Simulation summary

Task: estimate the hybrid DFT (HSE06) result for CsRbPtCl6 [F-43m] (remark: doubtful: it includes the strain energy of another functional's geometry).
Answer: ΔE_mix vs. Fm-3m Cs2PtCl6 and Fm-3m Rb2PtCl6 2.356 meV per atom

Q: What does DFT (r2SCAN) give for Cs3RbPt2Cl12 [P-4m2]?
A: The ΔE_mix vs. Fm-3m Cs2PtCl6 and Fm-3m Rb2PtCl6 is 1.622 meV per atom.